With r²SCAN molecular dynamics, we obtain for the recoil ejection of F from the surface of Si(110), with one H on each top Si atom, then modified (added HF: 0.8 per nm²) (kick along the outward normal to the F atom, which has 1 F-Si bond to the surface and is outermost, 1.25 nm² cell at 0 K, one trajectory after a recoil of 7.243 eV) a peak pull-back force F_max(F) of 3.85 eV/Å, a vertical rise Δz of F at maximum force of 0.45 angstrom, an emission angle with respect to the normal at the moment the fluorine escapes the surface of 17 deg, an E∥ of F as it clears the surface of 0.08 eV, a slab kinetic energy as the F atom clears the surface of 0.32 eV and a greatest atomic displacement in the substrate at the instant the recoiling F escapes of 1.22 angstrom.